First-principles data

With GGA-PBE, we obtain for In3Ga3As5Sb (space group Pm, No. 6) (applied [001]–[010] shear of +1.5%) a ⟨d_NN⟩ of 2.568 Å, a minimum first-shell coordination distance d_min of Ga of 2.502 Å and a longest Ga–X distance (X = first-shell neighbor) of 2.643 Å. With r²SCAN, we obtain for CoNi3Si2 (space group Pmc21, No. 26) (applied [100]–[010] shear of +4.5%) a ⟨d_NN⟩ of 2.270 Å, a minimum first-shell coordination distance d_min of Co of 2.290 Å and a longest Co–X distance (X = first-shell neighbor) of 2.741 Å. Calculations on AgAsO3 (space group C2/c, No. 15) (applied [100]–[010] shear of +1.8%) with GGA-PBE yield a ⟨d_NN⟩ of 1.809 Å, a minimum first-shell coordination distance d_min of O of 1.667 Å and a longest O–X distance (X = first-shell neighbor) of 1.807 Å. With GGA-PBE, we obtain for BaSnO2 (space group P4mm, No. 99) ((001) plane strained biaxially by -2.25%, remaining dimensions unchanged) a ⟨d_NN⟩ of 2.311 Å, a minimum first-shell coordination distance d_min of Sn of 2.206 Å and a longest Sn–X distance (X = first-shell neighbor) of 2.206 Å. Calculations on wurtzite BN (under uniaxial strain of +2.4% in the [1-100] direction, other dimensions fixed) with GGA-PBE yield a ⟨d_NN⟩ of 1.577 Å, a minimum first-shell coordination distance d_min of B of 1.577 Å and a longest B–X distance (X = first-shell neighbor) of 1.599 Å. With r²SCAN, we obtain for SbBa3N (space group P63/mmc, No. 194) (in the LiBa3N lattice) a ⟨d_NN⟩ of 3.028 Å and an average nearest-neighbor distance at the 12-coordinate Sb site of 4.235 Å. Calculations on GaAl6PAs6 (space group Imm2, No. 44) (applied [010]–[100] shear of +4.5%) with GGA-PBE yield a ⟨d_NN⟩ of 2.464 Å, a minimum first-shell coordination distance d_min of Al of 2.417 Å and a longest Al–X distance (X = first-shell neighbor) of 2.478 Å. Calculations on ZrSn2Se6 (space group C2/m, No. 12) (in the TiSn2Se6 lattice) with rev-vdW-DF2 yield a ⟨d_NN⟩ of 2.701 Å and an average nearest-neighbor distance at the 6-coordinate Zr site of 2.699 Å.